Calculated properties

PBEsol predicts that Cu(111) with 25% of its top-layer atoms replaced by In (remark: the added element's arrangement is assumed) has a work function φ of 4.43 eV.